## Sc3RuIr2Ga3 (space group P-62m), constrained to the Sc3RuCo2Ga3 lattice
DFT (PBEsol) results
remark: doubtful
density of states within about 0.2 eV of the Fermi energy: 0.756 states/eV per atom

## In4P2BiSb (space group Pmm2)
MACE-MPA-0+D3(BJ) (machine-learned potential) results
average volume per atom: 31.0 Å³/atom

## CsRbP2O5 (space group P1)
WC results
remark: doubtful
direction-averaged hole mass m_h (harmonic mean): 6.223 m_e

## LaLuSc2Se6 (space group P3m1), -1.5% uniaxial strain along [1-100]
DFT (PBEsol) results
average volume per atom: 24.7 Å³/atom

## orthorhombic CrB, shear strain of +4.5% between the [001] and [010] directions
AM05 results
density of states within about 0.2 eV of the Fermi energy: 0.670 states/eV per atom
⟨v_F⟩: 3.399 10⁵ m/s
energy difference ΔE with respect to the unstrained lattice: 12.51 meV per atom
shear stress: 10.88 GPa

## MnFe4Pt3Pd4 (space group Pmmm), shear strain of +4.5% between the [100] and [010] directions
hybrid DFT (HSE06) results
remark: not the ground state
density of states within about 0.4 eV of the Fermi energy: 0.333 states/eV per atom
spin polarization ratio near the Fermi energy: -31.91 %
highest spin moment of any atom: 4.240 Bohr magnetons

## Ta2Nb2Cr6CoNi (space group P2/m)
DFT (r2SCAN) results
formation energy per atom: 0.08 eV per atom

## W3BC3 (space group Imm2)
DFT (PBEsol) results
calculated bandgap energy: 0.00 eV

## ScPt2Ga (space group Cmcm)
hybrid DFT (HSE06) results
density of states within about 0.2 eV of the Fermi energy: 0.330 states/eV per atom

## TiCoSi (space group Pnma), at 8 GPa
PET-MAD-S 1.6 (machine-learned potential) results
average volume per atom: 12.2 Å³/atom

## K2AgAuSe2 (space group C2/m), on the lattice of K2AgAuS2
EV93 results
direction-averaged hole mass m_h (harmonic mean): 0.865 m_e

## SnB2VO6 (space group R-3), uniaxial strain ∥ [0001]: -2.4%
OFR2 results
net magnetic moment μ: 0.10 μB/atom

## CrAsS4, sheet, constrained to the CrPS4 lattice
DFT (r2SCAN) results
electron affinity χ: 5.44 eV

## MoP2 (space group Cmc2_1), -0.8% equibiaxial strain in (001)
AM05 results
density of states within about 0.2 eV of the Fermi energy: 0.165 states/eV per atom

## Ta2WMo6 (space group C2/m), uniaxial strain ∥ [001]: +2%
GAM results
density of states within about 0.2 eV of the Fermi energy: 0.459 states/eV per atom

## TlFeF6 (space group R-3)
DFT (LDA) results
calculated bandgap energy: 0.65 eV